At the HSE06 on r2SCAN geometries level, an O atom (bonded to 3 In; 2.74 Å from the defect) at an O vacancy holding one H (charge -1; as H on metal; the missing O was bonded to 4 In; nearest metals In at 2.0 Å, In at 2.0 Å, In at 2.5 Å, In at 2.5 Å and Zn at 3.4 Å) in amorphous In-Ga-Zn oxide (In:Ga:Zn = 10:1:1) (remark: such values missed their lab check; a learned potential made the glass; it may ionize in a larger cell; metals trap two of the electrons, and in HSE06 such forms are almost never as stable as charge +1) shows a nuclear quadrupole coupling constant C_Q of ¹⁷O of 4.95 MHz.
At the DD-r2SCAN level, a nearest-neighbor H_i–Pt_Si pair in diamond cubic Si (space group Fd-3m, #227) (lowest-energy configuration for each charge state) (remark: the spin is unsure) shows an acceptor ionization energy (-/0) of 0.71 eV, a linear pressure coefficient of ε(0/-1) − E_VBM of -4 meV/GPa and a pressure coefficient of the energy separation from the (0/-1) level up to the CBM of -13 meV/GPa.